Calculated properties

According to PET-OMat-S+D3(BJ) (machine-learned potential), Cu$_2$MoO$_4$ (space group C2/c) has a volume of 13.9 Å³/atom.